LAK on r²SCAN geometries gives an O atom (bonded to 2 In, 1 Ga and 1 Zn at 1.91 to 2.29 Å) in amorphous InGaZnO4 quenched at 3 K/ps (defect-free, melt-quenched sample 5) (remark: such values missed their lab check; a learned potential made the glass) a ¹⁷O C_Q of -3.41 MHz. DD-RSH-CAM predicts that interstitial Ti in sinoite (Si2ON2) (remark: a lower state may be missing; less sure for a partly filled d or f shell; the carriers may be the host's own; a charge may not be stable; the host's gap may be too wide; the guest may have taken a host atom's site; this method missed its lab check) has a (2-/3-) triple acceptor level above the valence band of 7.07 eV and a (2-/3-) triple acceptor level below the conduction band of 1.03 eV. transition-state theory on r²SCAN+rVV10 gives the reaction O-H* + MoCl5 → O-MoCl4* + HCl at a full inhibitor layer of trimethoxy(propyl)silane (bound by Si(nPr)(OMe)3 + H* → SiC5H13O2* + CH4O; 1.8 per nm²), less one molecule per cell, on O-covered TiN(111) (1 ML O in the sites the next N layer would occupy), 1/3 of the O carrying H (1.62 nm² supercell, gas pressure 10 Pa) (remark: not checked against measurements; each molecule is taken to wait as the bound ion; with estimated vibrations) a log10 of the backward rate constant (s⁻¹) at 400 °C of 12.6, a −kB d ln k_des/d(1/T) of the gaseous product at 400 °C of 0.82 eV, a log₁₀ of the Arrhenius prefactor for desorption of the gaseous reaction product, in s⁻¹, at 400 °C of 14.6, a log10 k_des (k_des in s⁻¹) for the gaseous product at 400 °C of 8.5 and a log10 of the reaction probability per impingement at T = 400 °C of 0.0. scalar-relativistic r²SCAN predicts that the isolated neutral Cr–Tl diatomic system (lowest electronic state found, head-on collision, vs. center-of-mass energy) (remark: not checked against measurements) has a r_min at 300 eV of 0.887 Å, a r_min at 1000 eV of 0.654 Å and a r_min at 3000 eV of 0.4706 Å. LAK on r²SCAN geometries gives Ge (Fd-3m) doped with 0.781 at.% substitutional Ga (3.4×10²⁰ cm⁻³) (periodic neutral impurities, r2SCAN lattice of the undoped host, spin-orbit coupling neglected, conduction band minimum taken at the L point) (remark: the same calculation in HSE06 missed its lab check) a blue shift of the absorption edge of 0.377 eV, a hole effective mass from the plasma frequency of 0.281 m₀ and an intraband plasma frequency of 1.29 eV. r2SCAN meta-GGA predicts that a Ga atom (neighbours O at 1.81, 1.85, 1.85 and 1.87 Å; nearest metal Ga at 2.90 Å; 4.75 Å from the defect) at an O vacancy holding one H (charge 0; as H on metal; the missing O was bonded to 3 Ga; nearest metals Ga at 1.7 Å, Ga at 1.8 Å, Ga at 2.1 Å, Ga at 3.4 Å and Ga at 3.4 Å) in amorphous form of Ga2O3 (remark: a learned potential made the glass; this form is never the stable one in HSE06) has a s-orbital spin population in the atom's PAW sphere of 0.002 electrons, a p-electron spin moment of the atom within its PAW sphere of 0.003 electrons and a d-projected spin population within the atomic PAW sphere of 0.001 electrons. optB88-vdW//r²SCAN+rVV10 predicts that tetrakis(dimethylamido)hafnium adsorbed on a full inhibitor layer of hexafluoroacetylacetone (enol) (bound by Hhfac + NH2* → C5HO2F6* + NH3; 1.7 per nm²), less one molecule per cell, on a-Si3N4 with an areal density of 4.3 per nm² for NH2 and 4.3 per nm² for NH (1.16 nm² of surface per supercell) (remark: not checked against measurements; one patch of a glass that a learned potential made; the slab has a lower form) has a molecular adsorption energy, E(surface + molecule) − E(surface) − E(molecule) of -1.32 eV. transition-state theory on r²SCAN+rVV10 predicts that the reaction MoCl5 → MoCl4* + Cl* at a full inhibitor layer of benzotriazole (bound by benzotriazole + OH* → C6H4N3* + H2O; 3.6 per nm²), less one molecule per cell, on amorphous Al2O3 surface with an OH density of 7.2 nm⁻² (1.11 nm² supercell, gas pressure 10 Pa) (remark: not checked against measurements; a product has no bond to the surface, and might desorb; an unconfirmed saddle; one patch of a glass that a learned potential made; other bonds change too; the slab has a lower form; with estimated vibrations) has a log10 of the backward rate constant (s⁻¹) at 400 °C of 1.6. r²SCAN+rVV10//rev-vdW-DF2 predicts that solid Ga2(C2H7N2)2H4 (C2H7N2 has SMILES CN(C)[NH-]) (molecular crystal, space group Cc, 2 formula units per primitive cell) (remark: the same calculation in rev-vdW-DF2 missed its lab check on differences between like compounds; melting and decomposition are ignored) has a log10 of the vapor pressure in Pa at 25 °C of -1.3, a log10 of the vapor pressure in Pa at 75 °C of 1.2, a log10 of the vapor pressure in Pa at 125 °C of 3.0 and a solid–vapour equilibrium temperature at 1 Torr of 371 K. r²SCAN+rVV10 gives the reaction O-H* + Ru(EtCp)2 → O-Ru(EtCp)* + EtCpH (Ru(EtCp)2 = bis(ethylcyclopentadienyl)ruthenium) at a full inhibitor layer of methanesulfonic acid (bound by MeSO3H + OH* → CH3SO3* + H2O; 3.4 per nm²) on amorphous SiO2 surface with an OH density of 4.1 nm⁻² (1.45 nm² of surface per supercell) (remark: not checked against measurements; a spectator ligand has slipped on or left its metal; one patch of a glass that a learned potential made; the slab has a lower form) a saddle-point energy relative to the isolated reactants of 2.86 eV, an Ea from the adsorbed state of 3.64 eV and a reaction energy to the adsorbed products, relative to the separated reactants of 2.81 eV. RPBE on rescaled rev-vdW-DF2 geometries predicts that P in place of one Si atom 4.4 Å below the Si-terminated tetragonal MoSi2(112) surface (remark: the same calculation in rev-vdW-DF2 missed its lab check on pure metals) has a substitutional impurity formation energy (μ_P set by gaseous PH3 minus 3/2 H2, μ_Si by bulk solid Si) of 0.22 eV. r²SCAN+rVV10 predicts that a 6-atom copper cluster supported on clean CoSi2(111) with Si-Co-Si trilayer termination (most stable cluster geometry obtained, surface reaction not included) (remark: this method missed its lab check) has an Eb = [n E_adatom/slab − E_cluster/slab − (n − 1) E_slab]/n of -0.58 eV, an E/atom above the bulk metal of -0.06 eV, a per-atom atomisation energy of the adsorbed cluster into gas-phase atoms, leaving the clean slab of 4.20 eV and a fragmentation energy into adsorbed clusters of 3 and 3 atoms of -0.52 eV. r²SCAN+rVV10 gives one Ne atom in organosilicate glass (SiCOH) with CH2 as a quarter of its bridges (modelled as Si32C16O48H32) (at one cell's bottleneck, in a ring of 7 Si and 7 O atoms, centred 2.46 Å from the nearest atom of the undisturbed glass, closest contact Ne to O 2.57 Å, at the transition state) (remark: the glass is a bond-switching model) a net atomic charge on Ne (Bader) of -0.02 e, a greatest distance moved by any atom of the glass of 0.13 Å and a strain energy of the glass network of 0.04 eV. r2SCAN meta-GGA predicts that substitutional Be on the B site in c-BN (charge state -1) has a separation between the beryllium atom and each of its 4 nearest nitrogen atoms of 1.65 Å and a force constant k of the Be–N stretch (4 nearest N atoms) of 8.8 eV/Å². PBE0-D3(BJ) predicts that gaseous GaMe2(OH) has a total dipole moment of 1.89 D, an energy of the highest occupied molecular orbital of -7.75 eV, a computed HOMO/LUMO gap, ΔEH-L of 7.25 eV, an E_ZPVE of 223.3 kJ mol⁻¹, a standard absolute molar entropy, 298 K of 359 J/(mol K) and a strongest infrared absorption peak, harmonic wavenumber of 668 cm⁻¹. r2SCAN meta-GGA gives an O atom (bonded to 1 In and 2 Ga; 3.87 Å from the defect) at an O vacancy holding two H (charge +2; as one H on metal and a hydroxyl; the missing O was bonded to 1 In, 1 Ga and 2 Zn; nearest metals Ga at 1.7 Å, Zn at 2.1 Å, Zn at 2.3 Å, In at 2.8 Å and Ga at 3.5 Å) in amorphous oxide with a metal composition of In:Ga:Zn = 1:3:2 (remark: not checked against measurements; a learned potential made the glass; without the cell's charged background, about 0.2 eV higher per unit of positive charge; with the core hole its sign may differ) an initial-state oxygen 1s core-electron binding energy minus its mean value in the film without defects of 0.17 eV and an initial-state ΔBE(O 1s) vs. the same atom without the defect of 0.24 eV. RPBE ΔSCF on r²SCAN+rVV10 geometries gives an O atom (in C10H10Co2O4; bonded to C; O-C 1.15 Å; one of 2 alike) of reacted dicobalt hexacarbonyl tert-butylacetylene (split into C10H10Co2O4 (on Ir), CO (on Ir and O) and CO2 (with O from the slab, with no bond to the surface)) on Ir(111)-(2×2)-O (θ = 1/4, fcc sites) (at a coverage of 0.98/nm²) (remark: not checked against measurements; other products may be lower) a core-level O 1s binding-energy shift (relative to O bonded to C in gaseous CCTBA, after adding the adsorbate-free surface's work function) of -1.93 eV. DFT (PBEsol) predicts that Pca2_1 ZrO2:Si with 3.12% Si on the cation sublattice and 1.56% uncompensated O vacancies on the O sublattice (unstressed, a single quasi-random Zr31SiO63 supercell, uniform P reversal in which polar and spacer layers trade places) (remark: not checked against measurements) has an activation barrier for ferroelectric switching of 41.1 meV per formula unit, an energy difference between the reversed and initial states at fixed dopant positions of 26.6 meV per formula unit and a spontaneous polarization Ps (half the switched charge along c) of 50.0 μC/cm2. r²SCAN with spin–orbit coupling + Boltzmann transport with a constant mean free path predicts that Ru2B3 (space group P63/mmc) (r2SCAN structure) (remark: the same calculation in r2SCAN missed its lab check; a component's sign depends on the scattering that is assumed) has a weak-field ordinary Hall coefficient at 295 K with the magnetic field along the a axis of 3.88 ×10⁻¹⁰ m³/C, a low-field ordinary Hall coeff. (295 K, B ∥ c, n-type negative) of -1.13 ×10⁻¹⁰ m³/C and an ordinary Hall effect (OHE) coefficient averaged over orientations at 295 K (weak field, negative for electrons) of 2.21 ×10⁻¹⁰ m³/C. PBEsol on r²SCAN geometries predicts that Sr interstitial in carbon-doped oxide (SiCOH) with CH3:Si = 2:3 (charge state 0, averaged over the lowest-energy site in each cell) (remark: not checked against measurements; the glass is a bond-switching model) has a solution energy with respect to elemental bulk Sr of -0.12 eV and an insertion energy relative to an isolated Sr atom of -1.93 eV. RPBE//rev-vdW-DF2 gives MoO(NH)Cl2* + H* → MoO(NH)Cl* + HCl* on the Mo/N-terminated β-Mo2N(001) surface (remark: the program warned about an electronic state; only an estimate, as no saddle converged) a reaction barrier referenced to the separately adsorbed reactants of 2.20 eV. HSE06 on r²SCAN geometries predicts that an In atom (with a share of the trapped electrons; neighbours O at 2.10, 2.15, 2.25 and 2.27 Å; nearest metal Ga at 2.60 Å; 4.53 Å from the defect) at interstitial H (charge -1; as a hydroxyl; nearest metals Ga at 2.4 Å, In at 2.7 Å, In at 2.8 Å, In at 2.8 Å and In at 3.2 Å) in non-crystalline In-Ga oxide of metal composition In:Ga = 2:1 (remark: such values missed their lab check, which had only other elements; a learned potential made the glass; it may ionize in a larger cell; metals trap two of the electrons, and in HSE06 such forms are almost never as stable as charge +1) has a ¹¹⁵In C_Q of -342 MHz and an EFG asymmetry parameter η of 0.83. r2SCAN meta-GGA gives wurtzite Ga0.75Sc0.25N with compensating vacancies on 4.17% of the cation sites and compensating vacancies on 4.17% of the N sites (stress-free, one quasi-random Ga34Sc12N46 cell) (remark: not checked against measurements) a vL along c at constant D of 6.97 km s⁻¹. LC-ωPBE-D3(BJ)/SMD//B3LYP-D4 predicts that the aqueous cleavage of the Si-O bond of SiF3-OSi(CH3)3 (a cluster model of a silylated oxide or low-k film) by F⁻ (3 additional explicit water molecules, 1 M etchant, associative mechanism) (remark: this method missed its lab check; no saddle was found, so a constrained structure stands in for it) has a G(TS1) − G(separated reactants) for Si–F formation at 25 °C of 37.0 kJ mol⁻¹. rev-vdW-DF2 gives SiCl2 adsorbed on CsCl-type RuSi(110) with Ru/Si termination (remark: this method missed its lab check) an adsorption energy, with more negative values meaning stronger binding of -2.54 eV and a formation energy referenced to gas-phase HCl, SiH4 and H2 of -2.74 eV. r²SCAN+rVV10 on rescaled PBEsol geometries predicts that the step along [1-10] on the (110) surface of NiAl (space group Pm-3m) (unreconstructed, one layer high, from the vicinal (3 3 -1) surface with terraces 8.6 Å wide, lowest-energy edge termination in PBEsol at midway chemical potentials, whose least coordinated atom is Al with 7 neighbours, with 0.5 more Al atoms per period than the crystal and its terraces would have) (remark: such dipoles came out smaller than the few measured ones) has a step dipole moment per repeat unit (positive when it reduces the work function) of 0.254 D. PBEsol on rescaled r²SCAN geometries predicts that a free-standing 0.73 nm thick (100) film of AlPt (space group P213, No. 198) (at 300 K, transport along the less conducting in-plane <100> axis, 6 atomic layers thick, two Al/Pt surfaces each cut 0.92 Å above the adjacent Al/Pt layer) (remark: not checked against measurements) has a ballistic-limit G/W of 4.52 G₀/nm, a ballistic conductance per unit area of 0.479 ×10¹⁵ S/m², a ballistic G/A as a fraction of the bulk value of 2.30 and a conductivity ratio σ/σ_bulk assuming equal, constant relaxation times of 1.96. r²SCAN+rVV10 predicts that bare Au(111) (remark: the real surface's reconstruction is left out) has a vacuum work function of 5.26 eV. rev-vdW-DF2 gives the reaction CH3C(O)N* → CH2C(O)N* + H* on Cu(111) a C-H bond length in the transition state (breaking bond) of 2.04 Å, a modulus of the imaginary harmonic frequency of the transition structure on a rigid slab of 231 cm⁻¹, a total net Bader charge of the adsorbed species in the TS geometry of -1.25 e and a zero-point energy correction to the forward activation energy of -0.19 eV. DFT (PBEsol) gives In/Al(111) surface alloy with 0.25 ML In in the top layer (remark: the added element's arrangement is assumed) a vacuum work function of 4.08 eV. PBEsol (partly with r²SCAN force constants) + T-matrix and Boltzmann transport predicts that interstitial Fe in zincblende GaAs (space group F-43m, No. 216) (defect density 1e20 cm-3, +1 charge state, 3 unpaired spins, electron-phonon scattering not included) (remark: the same calculation in r2SCAN missed its lab check on dopants that give free carriers; the defect's scattering is probably a little low; leaves out scattering by the defect's spin or reorientation; rough, as an atom is too loosely held to be harmonic; sensitive to a small gap between the defect's levels) has an average inverse relaxation time for phonon-defect scattering at 0.5 THz of 0.94 ns⁻¹, an average inverse relaxation time for phonon-defect scattering at 1 THz of 20 ns⁻¹, an average inverse relaxation time for phonon-defect scattering at 1.5 THz of 56 ns⁻¹, an average inverse relaxation time for phonon-defect scattering at 2 THz of 49 ns⁻¹, an average inverse relaxation time for phonon-defect scattering at 3 THz of 61 ns⁻¹ and an average inverse relaxation time for phonon-defect scattering at 4 THz of 24 ns⁻¹. PBEsol on HSE06 geometries gives substitutional B on the Ga site next to a Ga monovacancy in wurtzite GaN (charge -1, spin 1, about C1 symmetry, nucleus: Ga with 4 N at 1.93 to 2.00 Å, 2.0 Å from the atom with the most spin) a ⁶⁹Ga nuclear quadrupole coupling eQV_zz/h of 13.3 MHz and a local spin population from Voronoi analysis of -0.002 electrons.